Simulation summary

Formula, Symmetry, Method, Result
Pb3Ge3STe5, Pmmm, SevenNet-0 (machine-learned potential), lowest optical phonon at the zone centre (negative if imaginary) -149.5 cm⁻¹
ordered Cd0.5Zn0.5S, P-4m2, r2SCAN meta-GGA, volume 22.2 Å³/atom